First-principles data

## α-quartz SiO₂ (space group No. 154), carbon-germanium pair (CO–GeSi), charge -1, C1 symmetry, local vibrational mode: the only one, an asymmetric Si-C-Ge stretch, in a phonon gap
PBEsol at r²SCAN's lattice results
remark: its lab check passed, but had no case like this
harmonic wavenumber: 988 cm-1

## clean 2×1-reconstructed Si(001) surface, band of the antisymmetric Si-Cl stretch of Cl bonded to Si (one mode per cell) at the reacting site after the step SiH2Cl2(g) → SiHCl2* + H* (at neighbouring atoms of two dimers in one row (bare Ge and bare Ge)), supercell cross-section 2.4 nm²
r²SCAN+rVV10 results
remark: the product may have lower forms
harmonic wavenumber: 566 cm-1